Computed values

| crystal | case | method | remark | result |
|---|---|---|---|---|
| HCOOH(a) → HCOO(a) + H(a) on the Mo(321) facet | - | r2SCAN+rVV10//rev-vdW-DF2 | not checked against measurements | ΔE of reaction with adsorbates at infinite separation -1.49 eV |
| the reaction N(CH3)2* → CH3NCH2* + H* on Hf/N-terminated HfN(100) | - | r2SCAN+rVV10//rev-vdW-DF2 | not checked against measurements; the program warned about an electronic state | ΔE of reaction with adsorbates at infinite separation -0.11 eV |
| the reaction CH3N* → CH3* + N* on Ru(10-15) | - | rev-vdW-DF2 | not checked against measurements | ΔE of reaction with adsorbates at infinite separation -0.45 eV |
| reaction cyclo[CH(SiI3)CHCHCHCH]* → cyclo[CH(SiI2)CHCHCHCH]* + I* on Si-terminated hexagonal MoSi2(10-11) | - | rev-vdW-DF2 | not checked against measurements; the surface itself rearranges | ΔE of reaction with adsorbates at infinite separation -1.13 eV |
| amorphous HfO2 with 6.7 OH per nm² | reaction Hf(NMe2)4 → HfC8H24N4(H)* (in which the surface's O-H bond parts, with what it took from the surface in brackets; Hf(NMe2)4 = tetrakis(dimethylamido)hafnium) at a full inhibitor layer of (dimethylamino)trimethylsilane (bound by SiMe3(NMe2) + H* → SiC3H9* + C2H7N; 2.5 per nm²), 1.19 nm² cell | r2SCAN+rVV10 | not checked against measurements; a product has no bond to the surface, and might desorb; one patch of a glass that a learned potential made | reaction energy from the separated reactants to the adsorbed products -0.79 eV |
| amorphous SiO2 with 4.1 OH/nm² | reaction O-H* + RuCp2 → O-Ru(C5H5)* + CpH (RuCp2 = bis(cyclopentadienyl)ruthenium) at a full inhibitor layer of butylphosphonic acid (bound by BuPO3H2 + OH* → PC4H10O3* + H2O; 3.4 per nm²), less one molecule per cell,, 1.45 nm² cell | r2SCAN+rVV10 | not checked against measurements; one patch of a glass that a learned potential made; the separated products may be too high; the slab has a lower form | reaction energy from the separated reactants to the separated products 2.03 eV |
| surface reaction CHC_ads → C2_ads + H_ads on NiSi(111), Ni/Si termination | - | rev-vdW-DF2 | not checked against measurements | ΔE of reaction with adsorbates at infinite separation -0.03 eV |
| bare C54 TiSi2(001) surface | reaction [C4H9S]* + Hf(NMe2)4 → NMe2* + [C4H9S]Hf(NMe2)3 (Hf(NMe2)4 = tetrakis(dimethylamido)hafnium) at a full inhibitor layer of butanethiol (bound by BuSH → C4H9S* + H*; 5.1 per nm²), less one molecule per cell,, 1.57 nm² cell | r2SCAN+rVV10 | not checked against measurements; the slab has a lower form | reaction energy from the separated reactants to the separated products 1.06 eV |
| surface reaction CH3C(N)NH_ads → CH3C(N)N_ads + H_ads on CoAl(110), Al/Co termination | - | rev-vdW-DF2 | not checked against measurements | ΔE of reaction with adsorbates at infinite separation -0.29 eV |
| cyclo[CCHCH2CHCHCHCHCH]* + * → cyclo[CCCH2CHCHCHCHCH]* + H* over Cu(111) | - | RPBE//rev-vdW-DF2 | not checked against measurements | ΔE of reaction with adsorbates at infinite separation 0.27 eV |
| GaAs (110) surface, otherwise clean | reaction Ga(CH3)2* → GaCH3* + CH3* (decomposition of an adsorbed fragment; the group's CH3 moves to a surface Ga atom that is bonded to its site, and its Ga atom bonds to a surface As atom that is two bonds from its site) at two bonded surface atoms (Ga-CH3 and As-Ga(CH3)2), 1.35 nm² cell | HSE06-D3(BJ)//r2SCAN+rVV10 | not checked against measurements | reaction energy ΔE 0.25 eV |
| Si(111) with one H on each top Si atom | etch step (*Si)SiBr3 → *SiBr + SiBr2(g) (SiBr2 leaving), 1.15 nm² cell | rev-vdW-DF2//r2SCAN+rVV10 | r2SCAN+rVV10 missed its lab check on desorption | E_rxn to the isolated products 1.51 eV; product desorption energy 0.33 eV |
| the reaction SiHCH2CHCH2* → CH2CHCH2* + SiH* on Ni-terminated δ-Ni2Si(100) (axes b < a < c) | - | r2SCAN+rVV10//rev-vdW-DF2 | not checked against measurements | ΔE of reaction with adsorbates at infinite separation 0.00 eV |
| Re(0001) with 3.8 O per nm² on its terrace | etch step *ReO + *O → ReO2(g) (the Re is an adatom, and takes O from the terrace), 1.05 nm² cell | RPBE//r2SCAN+rVV10 | not checked against measurements | E_rxn to the adsorbed product state 0.27 eV; energy change to the adsorbed product in its lowest-energy binding mode found -0.24 eV |
| dissociation of adsorbed SiH3Cl into SiH3* and Cl* on Si-terminated Mo5Si3(110) | - | optB88-vdW//rev-vdW-DF2 | not checked against measurements | ΔE of reaction with adsorbates at infinite separation -0.94 eV |
| C2H5(a) → CH3CH(a) + H(a) on the Pt(111) facet | - | RPBE//rev-vdW-DF2 | not checked against measurements | ΔE of reaction with adsorbates at infinite separation 0.19 eV |
| the reaction Mo(N(CH3)2)2* → Mo(N(CH3)2)* + N(CH3)2* on Mo/N-terminated β-Mo2N(001) | - | rev-vdW-DF2 | this method puts whole depositions too far uphill | ΔE of reaction with adsorbates at infinite separation 0.93 eV |
| amorphous Al2O3 with 7.2 OH/nm² | reaction O-H* + Ru(EtCp)2 → O-Ru(EtCp)* + EtCpH (Ru(EtCp)2 = bis(ethylcyclopentadienyl)ruthenium) at a full inhibitor layer of ethanol (bound by EtOH + OH* → C2H5O* + H2O; 5.4 per nm²), 1.11 nm² cell | rev-vdW-DF2//r2SCAN+rVV10 | not checked against measurements; one patch of a glass that a learned potential made; the slab has a lower form | reaction energy from the separated reactants to the separated products 2.83 eV |
| surface reaction C2H5_ads → C2H4_ads + H_ads on NiAl(110), Al/Ni termination | - | RPBE//rev-vdW-DF2 | not checked against measurements | ΔE of reaction with adsorbates at infinite separation 0.27 eV |
| porous organosilicate glass (SiCOH) with a CH3:Si ratio of 2:3 (Si27C18O45H54 model) | reaction Si-O + NH3 → Si-NH2 + H-O of one molecule with one Si-O bond, lowest found in a search over such bonds | rev-vdW-DF2 on r2SCAN+rVV10 geometries | the same calculation in r2SCAN+rVV10 missed its lab check on reaction energies; the glass is a bond-switching model | ΔE_rxn (vs. free molecule + empty glass, negative = favourable) 0.11 eV |
| reaction Rh(cyclo[CH2CH2CHCHCH2CHCHCH])(Cp)* → Rh(Cp)* + cyclo[CH2CH2CHCHCH2CHCHCH]* on Rh(111) | - | rev-vdW-DF2 | this method puts whole depositions too far uphill; a bond is so stretched that an adsorbate may be little more than its pieces | ΔE of reaction with adsorbates at infinite separation -0.26 eV |
| H/Si0.5Ge0.5(100)-(2×1) (two H per dimer, one on each atom) | reaction Ge-H* + SiH3Me → Ge-SiH2Me* + H2 (SiH3Me = methylsilane), 1.22 nm² cell | r2SCAN+rVV10 | not checked against measurements; one random arrangement of the alloy | reaction energy from the separated reactants to the adsorbed products -0.35 eV; reaction energy from the separated reactants to the separated products -0.33 eV; desorption energy of the gaseous by-product 0.02 eV |
| surface reaction MoBr4_ads + Si_ads → MoBr3_ads + SiBr_ads on Si-terminated Mo3Si(110) | - | RPBE//rev-vdW-DF2 | this method puts whole depositions too far uphill | ΔE of reaction with adsorbates at infinite separation -0.51 eV |
| step in which adsorbed AlCl2 and adsorbed CuCl react to give adsorbed AlCl3 and adsorbed Cu on Al-terminated θ-CuAl2(001) | - | RPBE//rev-vdW-DF2 | this method puts whole depositions too far uphill; the surface itself rearranges | ΔE of reaction with adsorbates at infinite separation 0.05 eV |